DFT results

Calculations on orthorhombic gadolinium chromite with r²SCAN+U yield an electron density of states mass of 4.9 m_e, an effective density of conduction states at 300 K of 2.7e+20 per cm³, a distance to the next conduction band of its spin of 0.00 eV, a hole mass of 4.0 m_e, a hole density of states mass of 7.4 m_e and an effective density of valence states at 300 K of 5e+20 per cm³.

Calculations on Tl3CeF6 in P21/c with r²SCAN+U yield a sizes of spin moments (with spin-orbit coupling, Ce) of 0.92 μB and a net spin moment (with spin-orbit coupling) of 0.99 μB per formula unit.

With r²SCAN+rVV10, we obtain for Tl2U2Se5 in Cmce an effective density of valence states at 300 K of 7.1e+19 per cm³, a distance to the next valence band of its spin of 0.00 eV and a distance to the valence top of the other spin of 0.15 eV.

Calculations on Cs2EuH4 in I4/mmm with r²SCAN+rVV10 yield a net moment of 0.00 μB/atom.

Calculations on Li3Ir2Ga3 in R3m with r2SCAN meta-GGA yield a width of hyperbolic range of 0.00 eV and a mean interband ε2 from 800 to 2500 nm of 43.

Calculations on C3H8N10O in P-1 with r²SCAN with spin–orbit coupling yield a valence spin splitting of 0.00 meV, a valence spin splitting coefficient α of 0.00 eV Å, a conduction spin splitting of 0.00 meV and a conduction spin splitting coefficient α of 0.00 eV Å.

With r²SCAN+rVV10, we obtain for Ta2Te3 in C2/m an electrons per atom (filled shells, Ta 5d) of 4.1, a band centre from the Fermi level (filled shells, Ta 5d) of -2.31 eV, an electrons per atom (filled shells, Te 5s) of 1.8, a band centre from the Fermi level (filled shells, Te 5s) of -11.47 eV, an electrons per atom (filled shells, Te 5p) of 4.2 and a band centre from the Fermi level (filled shells, Te 5p) of -3.20 eV.

With r²SCAN shifted to the HSE06 gap, we obtain for AuGeAs in C2 a refractive index at long wavelengths of 4.72, an electronic permittivity of 22.3, a refractive index at 589 nm of 5.12, a birefringence at long wavelengths of 1.586, a birefringence at 589 nm of 1.122 and an onset of direct absorption at 1 per μm of 0.77 eV.